DFT results

interstitial H near the interface of pseudomorphic Ge on Si(001), 5.8 Å into Ge from interface 1, 2 Ge bonds at q = +1, 1 Ge bonds at q = -1 by HSE06 (remark: one site in one model; this method missed its lab check; includes rebonding) => configuration coordinate displacement ΔQ for the +1/-1 transition 8.2 amu^½ Å
rock-salt MgO, Ti substituting for Mg (TiMg), μ$_{tot}$(q = +1) = 1 μB, μ$_{tot}$(q = 0) = 2 μB by r²SCAN => configuration coordinate displacement ΔQ for the +1/0 transition 1.12 amu^½ Å, maximum ionic displacement between the +1 and 0 charge states 0.12 Å
alpha-quartz SiO$_{2}$ (space group No. 154), As substituting for Si paired with Al substituting for Si (AsSi–AlSi), μ$_{tot}$(q = 0) = 0 μB, μ$_{tot}$(q = -1) = 1 μB by HSE06 (remark: one charge is never the lowest (negative U)) => configuration coordinate displacement ΔQ for the 0/-1 transition 4.87 amu^½ Å, maximum ionic displacement between the 0 and -1 charge states 0.58 Å
diamond-cubic Ge (space group Fd-3m), C on Ge's site next to P on Ge's site, net spin 0 μB at charge +1 and 1 μB at charge 0 by r²SCAN (remark: the pair isn't bound at some charges) => configuration coordinate displacement ΔQ for the +1/0 transition 6.46 amu^½ Å, maximum ionic displacement between the +1 and 0 charge states 0.72 Å
HfZrO$_{4}$ (space group No. 7), O self-interstitial (O$_\text{i}$), M$_{tot}$ = 0 μ_B at q = +2, M$_{tot}$ = 1 μ_B at q = +1, metastable state at q = +2 by r²SCAN (remark: one charge is never the lowest (negative U); one charge would lose its carrier to a band) => configuration coordinate displacement ΔQ for the +2/+1 transition 5.15 amu^½ Å, maximum ionic displacement between the +2 and +1 charge states 0.66 Å
beta-Si$_{3}$N$_{4}$, P substituting for Si paired with P substituting for Si (PSi–PSi), μ$_{tot}$(q = -1) = 1 μB, μ$_{tot}$(q = -2) = 0 μB by HISS (remark: it has rearranged away from the named sites; one charge is never the lowest (negative U)) => configuration coordinate displacement ΔQ for the -1/-2 transition 2.16 amu^½ Å, maximum ionic displacement between the -1 and -2 charge states 0.26 Å
interstitial hydrogen near the SiO$_{2}$-on-Si$_{0.75}$Ge$_{0.25}$(110) interface, Si$_{0.75}$Ge$_{0.25}$ strained to Si, 4.3 Å inside a-SiO$_{2}$ from interface 1, Si coordination number 1 (q = +1) and 1 (q = -1) by HSE06 (remark: one site in one model; one charge is only metastable; its rebonding leaves an atom further out short of a bond; this method missed its lab check; includes rebonding) => configuration coordinate displacement ΔQ for the 0/-1 transition 6.2 amu^½ Å
vacant N site near the boundary between non-crystalline Al$_{2}$O$_{3}$ and non-crystalline Si$_{3}$N$_{4}$, 1.8 Å deep in the a-Si$_{3}$N$_{4}$ layer measured from interface 2, bonded to 3 Si by HSE06 (remark: one site in one model; the glass itself may hold the carrier; this method missed its lab check; includes rebonding) => configuration coordinate displacement ΔQ for the +3/+1 transition 6.7 amu^½ Å
monoclinic HfO$_{2}$ (space group No. 14), Ta substituting for Hf paired with N substituting for O (TaHf–NO), O site with Hf coordination number 4 and average bond distance 2.20 Å, supercell moment 0 μB for charge 0, 1 μB for charge -1 by HSE06 => configuration coordinate displacement ΔQ for the 0/-1 transition 1.48 amu^½ Å, maximum ionic displacement between the 0 and -1 charge states 0.13 Å
monoclinic ZrO2 (space group P21/c), As on Zr's site, net spin 0 μB at charge +1 and 1 μB at charge 0 by HSE06 (remark: one charge is never the lowest (negative U)) => configuration coordinate displacement ΔQ for the +1/0 transition 4.91 amu^½ Å, maximum ionic displacement between the +1 and 0 charge states 0.60 Å
β-Ga$_{2}$O$_{3}$, Ga vacancy paired with F substituting for O (VGa–FO), CN(Ga site) = 4 O at 1.84 Å on average, CN(O site) = 3 Ga at 1.91 Å on average, total moment 1 μ_B in the -1 charge state and 0 μ_B in the -2 charge state, using the metastable structure of the -1 charge state by r²SCAN => configuration coordinate displacement ΔQ for the -1/-2 transition 2.04 amu^½ Å, maximum ionic displacement between the -1 and -2 charge states 0.11 Å
N on O's site near the interface of amorphous SiO2 on amorphous InGaZnO4, 3.0 Å into the amorphous InGaZnO4 from interface 1, at a site bonded to 1 Ga + 1 In + 2 Zn by HSE06 (remark: one site in one model; a metastable level; the glass itself may hold the carrier; includes a wider rearrangement of the stack; not converged with the cell's size; an unsure charge correction; its depth differs with its charge; this method missed its lab check; includes rebonding) => configuration coordinate displacement ΔQ for the +3/+2 transition 28.3 amu^½ Å
c-Si, Te on a lattice site paired with As on a lattice site (TeSi–AsSi), μ$_{tot}$(q = +2) = 1 μB, μ$_{tot}$(q = +1) = 0 μB by r²SCAN (remark: it has rearranged away from the named sites; the pair isn't bound at some charges; one charge would lose its carrier to a band) => configuration coordinate displacement ΔQ for the +2/+1 transition 5.89 amu^½ Å, maximum ionic displacement between the +2 and +1 charge states 0.61 Å
rutile SnO$_{2}$ (space group No. 136), Mg substituting for Sn (MgSn), μ$_{tot}$(q = +1) = 3 μB, μ$_{tot}$(q = 0) = 2 μB by r²SCAN (remark: the same atoms are lower as another defect; the spin is unsure; one charge would lose its carrier to a band) => configuration coordinate displacement ΔQ for the +1/0 transition 2.69 amu^½ Å, maximum ionic displacement between the +1 and 0 charge states 0.14 Å
anatase TiO2 (space group I41/amd), N on O's site, net spin 1 μB at charge 0 and 0 μB at charge -1 by r²SCAN (remark: one charge is never the lowest (negative U)) => configuration coordinate displacement ΔQ for the 0/-1 transition 1.61 amu^½ Å, maximum ionic displacement between the 0 and -1 charge states 0.11 Å
4H-SiC (space group No. 186), C vacancy paired with Sc substituting for Si (VC–ScSi), hk pair with h on the C sublattice and k on the Si sublattice, net magnetic moment 0 μB when the charge is -1 and 1 μB when it is -2 by HISS (remark: the spin is unsure) => configuration coordinate displacement ΔQ for the -1/-2 transition 1.37 amu^½ Å, maximum ionic displacement between the -1 and -2 charge states 0.12 Å
cuprite (Cu$_{2}$O), H in an interstitial position (H$_\text{i}$), M$_{tot}$ = 0 μ_B at q = +1, M$_{tot}$ = 1 μ_B at q = 0, metastable state at q = +1 by DD-r²SCAN => configuration coordinate displacement ΔQ for the +1/0 transition 1.56 amu^½ Å, maximum ionic displacement between the +1 and 0 charge states 0.06 Å
alpha-Al2O3 (space group R-3c), La on Al's site next to a vacancy of O, net spin 1 μB at charge +1 and 0 μB at charge 0 by r²SCAN => configuration coordinate displacement ΔQ for the +1/0 transition 2.07 amu^½ Å, maximum ionic displacement between the +1 and 0 charge states 0.18 Å
C (space group No. 227), B–vacancy pair (VC–BC), μ$_{tot}$(q = -2) = 1 μB, μ$_{tot}$(q = -3) = 0 μB by HSE06 (remark: the pair isn't bound at some charges; an unsure charge correction) => configuration coordinate displacement ΔQ for the -2/-3 transition 0.68 amu^½ Å, maximum ionic displacement between the -2 and -3 charge states 0.14 Å
Ge monovacancy in the vicinity of the Si$_{0.5}$Ge$_{0.5}$(001)/SiO$_{2}$ interface with Si$_{0.5}$Ge$_{0.5}$ epitaxially strained to Si, 2.0 Å into Si$_{0.5}$Ge$_{0.5}$ from interface no. 2, site having 1 Ge and 3 Si atoms as bonding partners by HSE06 (remark: one site in one model; one charge is only metastable; the defect moves or rebonds away from this site; includes a wider rearrangement of the stack; not converged with the cell's size; this method missed its lab check; includes rebonding) => configuration coordinate displacement ΔQ for the +2/0 transition 34.1 amu^½ Å
HfSiO4 (space group I41/amd), Ni on Hf's site, net spin 3 μB at charge -1 and 2 μB at charge -2 by HSE06 => configuration coordinate displacement ΔQ for the -1/-2 transition 2.24 amu^½ Å, maximum ionic displacement between the -1 and -2 charge states 0.25 Å
BN (space group F-43m), B on N's site, net spin 1 μB at charge -1 and 0 μB at charge -2 by HSE06 => configuration coordinate displacement ΔQ for the -1/-2 transition 0.59 amu^½ Å, maximum ionic displacement between the -1 and -2 charge states 0.09 Å
rhombohedral LaAlO$_{3}$, Sb substituting for Al (SbAl), μ$_{tot}$(q = +2) = 0 μB, μ$_{tot}$(q = +1) = 1 μB by HISS (remark: one charge is never the lowest (negative U)) => configuration coordinate displacement ΔQ for the +2/+1 transition 1.62 amu^½ Å, maximum ionic displacement between the +2 and +1 charge states 0.12 Å
sinoite (Si$_{2}$N$_{2}$O), Mn substituting for Si (MnSi), μ$_{tot}$(q = 0) = 3 μB, μ$_{tot}$(q = -1) = 4 μB by HISS => configuration coordinate displacement ΔQ for the 0/-1 transition 1.49 amu^½ Å, maximum ionic displacement between the 0 and -1 charge states 0.14 Å